Simulation summary

At the PBE+D3(BJ) level, Mg1 O6 Sn5 (P4mm) (+1.5% biaxial strain in the (001) plane, other dimensions held) shows an electron effective mass of 0.36 mₑ.